Computed values

CdZnS2 (P3m1) | WC | calculated direct band gap 1.290 eV
Cd3S2Se (I-4m2) | LAK | calculated direct band gap 1.505 eV